First-principles data

optPBE-vdW gives a (110) slab of NiCo₂ [I4/mmm] (8.6 Å thick) a density of states within about 0.2 eV of the Fermi level of 1.304 states/eV per atom, a spin polarisation near the Fermi level of -73.74 % and a largest spin moment on one atom of 1.824 μB.
DFT (LDA) gives the (10-10) surface of ScV2B6 [P6/mmm] (18.1 Å film) a density of states within about 0.2 eV of the Fermi level of 0.312 states/eV per atom.
BEEF-vdW predicts that a (110) slab of AuPt₂ [I4/mmm] (4.0 Å thick) has a density of states within about 0.2 eV of the Fermi level of 1.769 states/eV per atom.
MVS gives a (100) slab of InTa₄ [C2/m] (6.8 Å thick) (remark: doubtful: the cells may differ in a second way, such as a distortion that only some of them made, so their differences needn't come from the stated change) a density of states within about 0.2 eV of the Fermi level of 1.152 states/eV per atom.
DFT (r2SCAN) gives the (110) surface of Nb4VMn5 [P4/mmm] (6.3 Å film) (remark: doubtful) a density of states within about 0.2 eV of the Fermi level of 0.695 states/eV per atom, a spin polarisation near the Fermi level of -11.86 % and a largest spin moment on one atom of 3.199 μB.
SOGGA predicts that a (110) slab of Al₂RhTa [P4/mmm] (8.3 Å thick) has a density of states within about 0.2 eV of the Fermi level of 0.553 states/eV per atom.
DFT (r2SCAN) gives the (100) surface of Co3Ni [I4/mmm] (7.0 Å film) a density of states within about 0.2 eV of the Fermi level of 0.889 states/eV per atom, a spin polarisation near the Fermi level of -69.66 % and a largest spin moment on one atom of 2.086 μB.
MS-B86bl gives a (101̄0) slab of AuPd₂Ba [R3̄m] (8.0 Å thick) a density of states within about 0.2 eV of the Fermi level of 0.478 states/eV per atom.